Simulation summary

Calculations on the band of the wag of NH2 bonded to Si (mixed with the Si-N stretch of NH2 bonded to Si; 4 modes per cell) on (NH₂ + H)/Si(100)-(2×1) with one pair on every dimer and all pairs oriented alike along the row (simulation cell of 1.2 nm²) with r2SCAN+rVV10 yield an intensity-weighted mean harmonic frequency of 528 cm⁻¹ and a harmonic frequency of the deuterated isotopologue (D replacing H) of 428 cm⁻¹. With r2SCAN+rVV10, we obtain for the band of the Hf-F stretch of F bonded to two Hf (mixed with the skeletal bend at Hf bonded to four F and three O; 2 modes per cell) on a-HfO₂ (6.7 F/nm²) (simulation cell of 1.2 nm²) (remark: such values missed their lab check in r2SCAN+rVV10; one small patch, and a learned potential made the glass; less sure, as it couples to atoms that were held) an intensity-weighted mean harmonic frequency of 463 cm⁻¹. Calculations on the band of the O-H stretch of OH bonded to Si (3 modes per cell) at the reacting site before the step O-H* + HfBr4 → O-HfBr3* + HBr on (101) surface of α-cristobalite SiO₂ with 4.9 Q³ silanols/nm² (simulation cell of 1.6 nm²) with DFT-PBEsol (remark: such values missed their lab check in r2SCAN+rVV10) yield an intensity-weighted mean harmonic frequency of 3588 cm⁻¹. Calculations on a gain peak (mostly the C-H stretch of CH3 bonded to N; the higher in wavenumber of 2 such) in the infrared difference spectrum (after less before, reacting groups only, field normal to the surface, 20 cm-1 line width) of the step N-H* + Hf(NMe2)4 → N-Hf(NMe2)3* + HNMe2 on (0001) surface of β-Si₃N₄ bearing 6.0 NH₂ and 6.0 NH per square nanometer (simulation cell of 1.5 nm²) with r2SCAN+rVV10 (remark: such values missed their lab check in r2SCAN+rVV10; the product may have lower forms) yield a harmonic frequency ω of 3084 cm⁻¹.